{"formula": "gaseous CF3SH⁺", "case": "doublet, cation of: trifluoromethanethiol", "xc": "ωB97X-D3(BJ)", "Hirshfeld charge per F atom [e]": 0.00, "C Hirshfeld charge [e]": 0.28, "net charge on the SH group from Hirshfeld population analysis [e]": 0.72, "Hirshfeld spin population per F atom": 0.00, "Hirshfeld ρs(C)": 0.02, "Hirshfeld spin density on the SH group": 0.95}
{"formula": "gaseous c-C3F6", "case": "name: hexafluorocyclopropane", "xc": "ωB97X-D3(BJ)", "Hirshfeld charge per F atom [e]": -0.05, "Hirshfeld charge per C atom [e]": 0.10}
{"formula": "gaseous CH3CF2⁻", "case": "singlet, anion of: 1,1-difluoroethyl radical", "xc": "ωB97X-D3(BJ)", "Hirshfeld charge per F atom [e]": -0.24, "Hirshfeld charge on the C atom not bonded to H [e]": -0.30, "net charge on the CH3 group from Hirshfeld population analysis [e]": -0.21}
{"formula": "gaseous CF3CO", "case": "name: trifluoroacetyl radical", "xc": "ωB97X-D3(BJ)", "Hirshfeld charge per F atom [e]": -0.06, "lowest net atomic charge on C from Hirshfeld population analysis [e]": 0.09, "highest Hirshfeld charge on any C atom [e]": 0.22, "O Hirshfeld charge [e]": -0.13, "Hirshfeld spin population per F atom": 0.01, "least positive Hirshfeld spin population of any carbon atom": 0.14}
{"formula": "gaseous CHF2O⁻", "case": "singlet, anion of: difluoromethoxy radical", "xc": "ωB97X-D3(BJ)", "Hirshfeld charge per F atom [e]": -0.27, "net charge on the CH group from Hirshfeld population analysis [e]": 0.03, "O Hirshfeld charge [e]": -0.49}
{"formula": "gaseous Htfac", "case": "name: trifluoroacetylacetone (enol)", "xc": "ωB97X-D3(BJ)", "Hirshfeld charge per F atom [e]": -0.08, "lowest partial atomic charge (Hirshfeld) of any carbon not bound to hydrogen [e]": 0.08, "most positive Hirshfeld partial charge on any carbon atom not bound to hydrogen [e]": 0.24, "net charge on the OH group from Hirshfeld population analysis [e]": -0.02, "net charge on the CH group from Hirshfeld population analysis [e]": -0.06, "net charge on the CH3 group from Hirshfeld population analysis [e]": 0.09}
{"formula": "gaseous 1,4-C6H4F2⁺", "case": "doublet, cation of: 1,4-difluorobenzene", "xc": "ωB97X-D3(BJ)", "Hirshfeld charge per F atom [e]": 0.04, "Hirshfeld charge on each C atom that bears no H [e]": 0.19, "Hirshfeld charge on each CH group [e]": 0.13, "Hirshfeld spin population per F atom": 0.10, "Hirshfeld spin population on each C atom that bears no H": 0.27, "Hirshfeld spin density on each CH group": 0.07}
{"formula": "gaseous c-C4F8⁻", "case": "doublet, anion of: octafluorocyclobutane", "xc": "ωB97X-D3(BJ)", "Hirshfeld charge per F atom [e]": -0.14, "Hirshfeld charge per C atom [e]": 0.03, "Hirshfeld spin population per F atom": 0.06, "Hirshfeld spin population per C atom": 0.14}
{"formula": "gaseous C2F4⁻", "case": "doublet, anion of: tetrafluoroethylene", "xc": "ωB97X-D3(BJ)", "remark": "the ion is at best metastable", "Hirshfeld charge per F atom [e]": -0.17, "Hirshfeld charge per C atom [e]": -0.15, "Hirshfeld spin population per F atom": 0.05, "Hirshfeld spin population per C atom": 0.40}